Calculated properties

strained cells' stresses (r²SCAN+rVV10) predicts that NbTlSe$_3$ (P2$_1$/c, no. 14) (temperature: 600, bands: hse06, carriers: electrons, doping: 19) has a longitudinal modulus used as AMSET input of 59 GPa.

strained cells' stresses (r²SCAN+rVV10) gives CdAs (Pbca, no. 61) (temperature: 900, bands: hse06, carriers: electrons, doping: 19) a longitudinal modulus used as AMSET input of 98 GPa.

strained cells' stresses (r²SCAN) gives Ru2HfSi (Fm-3m) (temperature: 900, bands: hse06, carriers: electrons, doping: 19) a longitudinal modulus used as AMSET input of 409 GPa.

strained cells' stresses (r²SCAN+rVV10) predicts that BeCd$_4$Se$_5$ (I$\bar{4}$, no. 82) has a longitudinal modulus used as AMSET input of 84 GPa.

strained cells' stresses (r²SCAN+rVV10) predicts that SnPbCuRh$_2$Zr$_2$Li (R3m, no. 160) (temperature: 600, bands: hse06, carriers: holes, doping: 19) has a longitudinal modulus used as AMSET input of 200 GPa.

strained cells' stresses (r²SCAN+rVV10) gives Cd$_5$Te$_4$S (R3m, no. 160) a longitudinal modulus used as AMSET input of 63 GPa.

strained cells' stresses (r²SCAN+rVV10) predicts that TaAg$_3$Te$_4$ (P$\bar{4}$3m, no. 215) (temperature: 600, bands: hse06, carriers: electrons, doping: 19) has a longitudinal modulus used as AMSET input of 36 GPa.

strained cells' stresses (r²SCAN) predicts that Nb$_4$MgSe$_8$ (F$\bar{4}$3m, no. 216) (temperature: 600, bands: hse06, carriers: holes, doping: 19) has a longitudinal modulus used as AMSET input of 116 GPa.

strained cells' stresses (r²SCAN) predicts that zinc-blende gallium arsenide (F$\bar{4}$3m, no. 216) has a longitudinal modulus used as AMSET input of 136 GPa.

strained cells' stresses (r²SCAN+rVV10) gives BaCa4Se5 (R-3m) (temperature: 300, bands: hse06, carriers: holes, doping: 19) a longitudinal modulus used as AMSET input of 94 GPa.

strained cells' stresses (r²SCAN) gives ZnSiAsP (I212121) a longitudinal modulus used as AMSET input of 157 GPa.

strained cells' stresses (r²SCAN+rVV10) gives Bi2OSe2 (P4/nmm) (temperature: 600, bands: hse06, carriers: electrons, doping: 19) a longitudinal modulus used as AMSET input of 97 GPa.

strained cells' stresses (r²SCAN+rVV10) predicts that Sc$_2$TeSe$_2$ (Immm, no. 71) has a longitudinal modulus used as AMSET input of 91 GPa.

strained cells' stresses (r²SCAN+rVV10) predicts that Sb$_2$Se$_2$S (Pnma, no. 62) (temperature: 900, bands: hse06, carriers: electrons, doping: 19) has a longitudinal modulus used as AMSET input of 43 GPa.

strained cells' stresses (r²SCAN) predicts that monoclinic Cu2GeS3 (Cc) has a longitudinal modulus used as AMSET input of 131 GPa.

strained cells' stresses (r²SCAN+D4) predicts that CdSb$_2$Br$_2$ (R$\bar{3}$m, no. 166) (temperature: 900, bands: hse06, carriers: electrons, doping: 19) has a longitudinal modulus used as AMSET input of 32 GPa.